Computed values

Formula  Space group  System  Method  Remark  Electron effective mass m* [m0]  lab value
ordered CuScSe1.75S0.25  #44  on the lattice of Cu4In4Se7S  AK13  doubtful  0.75  -
MgS (magnesium sulfide)  #186  -  GGA-PBEsol  -  0.25  -
CuV2O6 (copper metavanadate)  #2  +2% uniaxial strain along [001], other dimensions held  r2SCAN meta-GGA  doubtful  3.68  -
Se12WY6  #148  -  r2SCAN meta-GGA  -  0.68  -
Bi2LaLi2Na  #164  -  optB88-vdW  doubtful: the gap is so narrow that the bands may be inverted  0.37  -
ordered BaMo0.5W0.5O4  #82  -  TPSS  doubtful  2.11  -
Al2B2BaO7  #63  -  r²SCAN+rVV10  -  0.45  -
AuBa2BrS2  #166  -  HSE06 hybrid DFT  -  0.63  -
rhombohedral boron nitride  -  at 4.5 GPa  BEEF-vdW  -  0.50  -
C6H4ClNO2  #1  at 2 GPa  GLLB-SC  -  3.34  -
Mg7S5Se2  #166  -0.8% biaxial strain in the (0001) plane  mBJ  -  0.37  -
Ba3P2O8  R-3m  -  TASK  -  1.14  -
ordered Hg0.25Zn0.75Se  #115  -  BLYP  -  0.04  -
C6H9N3S2  #4  -1.2% biaxial strain in the (001) plane  rVV10  -  1.96  -
HfO2  P42/nmc  -0.8% uniaxial strain along [110]  HSE06 hybrid DFT  -  0.84  -
NaCl3  R-3m  -1% uniaxial strain along [1-100]  GGA-PBEsol  -  0.71  -
Cs2H6Si  #225  -2% uniaxial strain along [001]  DFT-LDA  -  0.41  -
B-Ta2O5  C2/c  +2% biaxial strain in the (100) plane, other dimensions held  GGA-PBEsol  -  1.28  -
ScHSSe  Cmc21  +3% biaxial strain in the (010) plane, other dimensions held  r²SCAN+D3(BJ)  -  1.22  -
ordered MgCu2Si0.5Ge0.5S3Se  #8  at 15 GPa  OFR2  -  0.38  -
Cs2NiCl5  P4/mmm  -  HSE06 hybrid DFT  doubtful  4.06  -
B2CO  I-42d  -  AM05  -  0.44  -
AlH5Na2  #123  -  DFT-LDA  -  0.42  -
C2H6Zn  P21/c  at 2 GPa  HSE06+D3(BJ)  -  1.64  -
AgF6Ru  #148  -  r2SCAN meta-GGA  doubtful  1.94  -
GaS  R-3m  -  rSCAN  doubtful  0.54  -
As2Se3  Pnma  -  r²SCAN+D3(BJ)  -  0.30  As2Se3 (phase not stated): electron mass 0.36 m_e
ordered Ba0.5Sr0.5PF5  #44  on the lattice of BaSrB2F10  r2SCAN meta-GGA  -  1.50  -
spinel zinc gallate  #227  +1.5% biaxial strain in the (001) plane  r2SCAN meta-GGA  -  0.26  -
AgAlO2  P63/mmc  -  AM05  -  0.48  -
Br7GaSe  #7  -1% uniaxial strain along [100]  r²SCAN+D3(BJ)  -  1.58  -
ordered CdGe0.5Si0.5N2  #82  -  r2SCAN meta-GGA  -  0.22  -